Calculated properties

At the transition-state theory on optB88-vdW//r2SCAN+rVV10 level, the reaction MoCl5 → MoCl4* + Cl* at a full inhibitor layer of diethyl disulfide (bound by Et2S2 → 2 C2H5S*; 2.8 per nm²) on bare TiN(100) slab (supercell area 1.78 nm², p<sub>gas</sub> = 10 Pa) (remark: not checked against measurements; from a constrained structure, not a true saddle; its electronic state is in doubt; other bonds change too; the adsorbed precursor is ionized, so this holds only at about one per cell; the product can fall back, so it assumes a further step that takes 1 s; the top may be a constrained point on the way into the layer; with estimated vibrations) shows a log10 of the site-normalized net reaction rate in s⁻¹ at 250 °C, with competing channels neglected of 0.5, a log10 of the site-normalized net reaction rate in s⁻¹ at 400 °C, with competing channels neglected of -2.8 and a log10 of the site-normalized net reaction rate in s⁻¹ at 550 °C, with competing channels neglected of -5.0.